First-principles data

GeS2 (I-42d), Al substituting for Ge, 10% Al; DFT (PBEsol) (remark: doubtful: the moment doesn't fit the electron count, so bands are partly filled on this k-mesh); calculated largest energy gap near the Fermi level 2.247 eV; calculated HOMO-LUMO gap 0.000 eV [experimental value: undoped GeS2 (amorphous): optical gap 3.07 eV]
hexagonal W₃MoC₄(11-20) surface (P-6m2, No. 187), 4.3 Å film; hybrid DFT (HSE06) (remark: doubtful: it includes the strain energy of another functional's geometry); surface energy σ 4.21 J/m2
NbV2Ga2 (P4/mbm), neutral Nb-on-V antisite, 30-atom cell; DFT (r2SCAN); electronic density of states near the Fermi level (within about 0.4 eV) 0.535 states/eV per atom
tetragonal PdNi₄AlP (P4/mmm, No. 123), Ga incorporated on the Al sublattice (GaAl), 1 in 4; DFT (r2SCAN); a-axis length 3.621 Å; c 6.357 Å; average bond length at the dopant site (12 nearest neighbors) 2.607 Å; volumetric strain based on volume per atom 0.168 %
monoclinic Fe₁₆InGa (C2/m, No. 12); DFT (r2SCAN); calculated band gap 0.00 eV
tetragonal MgZr₂Pt₂ (P4/mbm, No. 127), neutral H interstitial (Hᵢ), 30-atom cell; DFT (PBEsol); electronic density of states near the Fermi level (within about 0.4 eV) 0.613 states/eV per atom
Ba2VS4 (I4/mmm); DFT (PBEsol); volume per atom 23.4 Å3/atom
cubic HfSeTe(001) surface (F-43m, No. 216), 10.9 Å film; HISS; calculated minimum direct band gap 0.800 eV